DFT results

Formula; Space group; System; Theory; Remark; Result; experiment
Gd/BeTe (110) Schottky contact; -; -; DFT (r2SCAN); -; interface energy -1.37 J/m²; -
Te2 Y1 Zr1; P-3m1, no. 164; partner: Mg(0001), face: (0 0 1); r2SCAN+rVV10; -; work of adhesion to Mg(0001) by r2SCAN+rVV10 1.86 J/m²; -
Fm-3m Pt(111) on P2/c MgWO4(010); -; -; r2SCAN+rVV10; this method failed a lab check: work of separation; work of separation 0.734 J/m²; -
Al (111) [Fm-3m] on MoS2 (0001) [P63/mmc]; -; -; r2SCAN+rVV10 with HSE06 band edges; this method failed a lab check: a barrier's change between two metals on one substrate; "electron barrier 0.475 eV; hole barrier 0.971 eV"; Al on MoS2: Schottky barrier for electrons 0.05 eV (monolayer, approximate, transistor contact)
MoSeS/PtS2 heterobilayer; -; -; r2SCAN+rVV10; -; "binding energy 16.1 meV/Å²; spacing 3.35 Å; interface dipole 0.00333 eV"; -
MgAl2S4/HfNBr heterobilayer; -; -; r2SCAN+rVV10; -; "binding energy 13.0 meV/Å²; spacing 3.67 Å; interface dipole 0.00212 eV"; -
β-Al0.5In0.25Ga1.25O3/β-AlGa0.5In0.5O3, strained to β-Ga2O3 (010); -; -; a dielectric-dependent hybrid + SOC; -; "electron barrier from the first layer into the second -0.194 eV; calculated first layer's gap 5.17 eV; calculated second layer's gap 5.14 eV"; -
Fm-3m RbI(100) on P-421m BaTe3(001); -; -; r2SCAN+rVV10 with HSE06 band edges; -; "valence offset (film less substrate) -0.0574 eV; conduction offset (film less substrate) 3.17 eV"; -
Cd0.6875Zn0.3125Se/Zn0.25Cd0.4375Mg0.3125S0.3125Se0.5625Te0.125, strained to InP (001); -; -; HSE06 + SOC; -; "electron barrier from the first layer into the second 0.349 eV; hole barrier from the first layer into the second 0.0925 eV; calculated first layer's gap 1.56 eV; calculated second layer's gap 2.00 eV"; -
Ti (10-10) [P63/mmc]/BaNiO3 (10-10) [P63/mmc] interface; -; -; r2SCAN+rVV10; -; "shortest distance across 1.84 Å; interface dipole 1.52 eV"; -
B4 Ta1 Zr1(11-24) slab; P6/mmm, no. 191; -; DFT (r2SCAN); -; surface energy 2.4 J/m²; -
Cs2SnCl6 (110) [Fm-3m]/Bi2Sn2O7 (110) [Fd-3m] interface; -; -; r2SCAN+rVV10; -; "work of separation 0.461 J/m²; shortest distance across 2.96 Å; interface dipole -0.249 eV"; -